Computed values

Formula, Space group, System, Method, ⁵⁷Fe Mössbauer isomer shift δ [mm/s]
Fe9O10, P-1, element: Fe, "r2SCAN, calibrated", 0.89